Simulation summary

Formula & Symmetry & System & Method & Result & lab value \\
\hline
PbGe5 & C2/m & - & PBE & lattice constant a 15.83 Å; lattice constant b 4.133 Å; lattice constant c 10.19 Å; density 5.903 g/cm³; mean distance to the nearest neighbour 2.544 Å; β of the conventional cell 105.7 ° & - \\
monoclinic Ge$_3$Cl$_8$ & P2$_1$/c, #14 & -1.6% strain applied along the [010] axis & rev-vdW-DF2 & lattice constant a 6.919 Å; lattice constant b 6.180 Å; lattice constant c 13.29 Å; density 3.142 g/cm³; mean distance to the nearest neighbour 2.368 Å; shortest distance from Ge to its first shell of neighbours 2.266 Å & - \\
RbKLa2Te4 & C2/m & - & PBE & lattice constant a 17.00 Å; lattice constant b 4.738 Å; lattice constant c 8.205 Å; density 4.648 g/cm³; mean distance to the nearest neighbour 3.349 Å; β of the conventional cell 99.21 ° & - \\
trigonal BaCa$_2$F$_6$ & P-3m1, #164 & - & PBEsol & lattice constant a 4.042 Å; lattice constant c 19.61 Å; density 3.967 g/cm³; mean distance to the nearest neighbour 2.369 Å; shortest distance from F to its first shell of neighbours 2.282 Å; longest distance from F to its first shell of neighbours 3.178 Å & - \\
orthorhombic SiO$_2$ & Imma, #74 & - & PBE & lattice constant a 5.287 Å; lattice constant b 9.664 Å; lattice constant c 8.938 Å; density 1.748 g/cm³; mean distance to the nearest neighbour 1.617 Å; shortest distance from O to its first shell of neighbours 1.611 Å & SiO2 (amorphous, fused quartz): density 2200 kg/m³ (298 K) \\
monoclinic Al$_2$AsN & Cm, #8 & +0.5% equibiaxial strain in (010) & r²SCAN & lattice constant a 12.96 Å; lattice constant b 3.548 Å; lattice constant c 6.148 Å; density 3.771 g/cm³; mean distance to the nearest neighbour 2.055 Å; shortest distance from N to its first shell of neighbours 1.890 Å & - \\
hexagonal Dy$_3$Zr$_7$Cr$_3$As$_3$ & P-62m, #189 & - & PBE & lattice constant a 8.223 Å; lattice constant c 5.829 Å & - \\
cubic Mg$_2$Ni$_2$OF$_6$ & Fd-3m, #227 & - & PBE+U & lattice constant a 9.953 Å & - \\
hexagonal TiSiC$_2$ & P6$_3$mc, #186 & -1.5% strain applied along the [0001] axis & PBE & lattice constant a 3.202 Å; lattice constant c 10.56 Å; density 3.540 g/cm³; mean distance to the nearest neighbour 1.931 Å; shortest distance from Ti to its first shell of neighbours 2.001 Å; longest distance from Ti to its first shell of neighbours 2.061 Å & - \\
Ba3C & P63/mcm & -1% biaxial strain in the (0001) plane & PBE & lattice constant a 7.701 Å; lattice constant c 7.374 Å; density 3.718 g/cm³; mean distance to the nearest neighbour 2.814 Å; shortest distance from Ba to its first shell of neighbours 2.814 Å; longest distance from Ba to its first shell of neighbours 2.814 Å & - \\
SnGeO2 & P4/nmm & +0.8% biaxial strain in the (001) plane & rev-vdW-DF2 & lattice constant a 3.759 Å; lattice constant c 9.181 Å; density 5.717 g/cm³; mean distance to the nearest neighbour 2.172 Å; shortest distance from O to its first shell of neighbours 2.119 Å; longest distance from O to its first shell of neighbours 2.226 Å & - \\
trigonal Ga$_2$BAs$_3$ & P3m1, #156 & 1.5 GPa & r²SCAN & lattice constant a 3.787 Å; lattice constant c 9.374 Å; density 5.349 g/cm³; mean distance to the nearest neighbour 2.252 Å & - \\